Formula, Symmetry, Functional, Volume [Å³ per atom]
CaIn2As2, R-3m, r2SCAN+rVV10, 26.5